First-principles data

Formula; Space group; Theory; Result
FrLiMgSe2; I-4m2; r²SCAN+rVV10; "mean Bader charge (Fr) 0.80 e; mean Bader charge (Li) 0.87 e; mean Bader charge (Mg) 1.64 e; mean Bader charge (Se) -1.65 e"
C20H20N2O8; P-1; r²SCAN+rVV10; "mean Bader charge (C) 0.43 e; mean Bader charge (H) 0.21 e; mean Bader charge (O) -1.25 e; mean Bader charge (N) -1.40 e"
Rb2LiBiCl6; Fm-3m; r²SCAN+rVV10; "mean Bader charge (Rb) 0.89 e; mean Bader charge (Li) 0.91 e; mean Bader charge (Bi) 1.76 e; mean Bader charge (Cl) -0.74 e"
TlAg2OsCl8; P-1; r²SCAN+rVV10; "mean Bader charge (Tl) 0.80 e; mean Bader charge (Ag) 0.66 e; mean Bader charge (Os) 1.61 e; mean Bader charge (Cl) -0.47 e"
defect chalcopyrite CdAl2Se4; I-4; r²SCAN+rVV10; "mean Bader charge (Cd) 0.81 e; mean Bader charge (Al) 2.22 e; mean Bader charge (Se) -1.32 e"
V2W5Cr; Pbam; r2SCAN; "mean Bader charge (V) 0.82 e; mean Bader charge (W) -0.35 e; mean Bader charge (Cr) 0.12 e"
Ca3Ni6Zn2; Im-3m; r2SCAN; "mean Bader charge (Ca) 1.24 e; mean Bader charge (Ni) -0.50 e; mean Bader charge (Zn) -0.22 e"
La5Ni2Cu; I4/mcm; r2SCAN; "mean Bader charge (La) 0.87 e; mean Bader charge (Ni) -1.42 e; mean Bader charge (Cu) -1.53 e"
LaSc2Rh; P4/mmm; r2SCAN; "mean Bader charge (La) -0.20 e; mean Bader charge (Sc) 1.23 e; mean Bader charge (Rh) -2.25 e"
TiPtAl; P63/mmc; r2SCAN; "mean Bader charge (Ti) 1.34 e; mean Bader charge (Pt) -3.09 e; mean Bader charge (Al) 1.75 e"
Ba2Pd6BSb; R-3m; r2SCAN; "mean Bader charge (Ba) 1.29 e; mean Bader charge (Pd) -0.41 e; mean Bader charge (B) 0.15 e; mean Bader charge (Sb) -0.27 e"
VB4O7; Cmcm; r²SCAN+U; "mean Bader charge (V) 1.58 e; mean Bader charge (B) 2.44 e; mean Bader charge (O) -1.62 e"
MnP4O12; C2/c; r²SCAN+U; "mean Bader charge (Mn) 2.16 e; mean Bader charge (P) 3.86 e; mean Bader charge (O) -1.47 e"
Rb2CdU2Se6; C2/m; r²SCAN+rVV10; "mean Bader charge (Rb) 0.81 e; mean Bader charge (Cd) 0.92 e; mean Bader charge (U) 1.97 e; mean Bader charge (Se) -1.08 e"
La3Ni2Zn2; C2/m; r2SCAN; "mean Bader charge (La) 1.20 e; mean Bader charge (Ni) -0.92 e; mean Bader charge (Zn) -0.88 e"
TiRhPdAl; I-4m2; r2SCAN; "mean Bader charge (Ti) 1.48 e; mean Bader charge (Rh) -1.68 e; mean Bader charge (Pd) -1.37 e; mean Bader charge (Al) 1.56 e"
Fe2Sb3As; Pm; r2SCAN; "mean Bader charge (Fe) 0.18 e; mean Bader charge (Sb) 0.01 e; mean Bader charge (As) -0.40 e"
Ce2Ru3Ge5; Ibam; r2SCAN; "mean Bader charge (Ce) 1.51 e; mean Bader charge (Ru) -0.67 e; mean Bader charge (Ge) -0.21 e"
Rb2Mg3CdF12; R-3m; r2SCAN; "mean Bader charge (Rb) 0.94 e; mean Bader charge (Mg) 1.79 e; mean Bader charge (Cd) 1.73 e; mean Bader charge (F) -0.75 e"
CaZn5Ga7; Imm2; r2SCAN; "mean Bader charge (Ca) 1.37 e; mean Bader charge (Zn) -0.04 e; mean Bader charge (Ga) -0.17 e"
Cu2Ge3O8; C2/m; r²SCAN+U; "mean Bader charge (Cu) 1.28 e; mean Bader charge (Ge) 2.51 e; mean Bader charge (O) -1.26 e"
HfPt6In; P4/mmm; r2SCAN; "mean Bader charge (Hf) 2.01 e; mean Bader charge (Pt) -0.52 e; mean Bader charge (In) 1.10 e"
Hf6N; P-31m; r2SCAN; "mean Bader charge (Hf) 0.33 e; mean Bader charge (N) -2.00 e"
La6Bi2As3Te; C2/m; r²SCAN+rVV10; "mean Bader charge (La) 1.61 e; mean Bader charge (Bi) -1.53 e; mean Bader charge (As) -1.75 e; mean Bader charge (Te) -1.33 e"